According to r2SCAN, the Sr2MgPt4Sn3 (001) surface (space group P-4m2) (terminated by a half-occupied layer of Sr over Sn) has a work function of 2.45 eV.
According to r2SCAN, the (311) surface of YbIr2 (space group Fd-3m) (ending in Yb over 3 Ir) has a work function of 3.79 eV.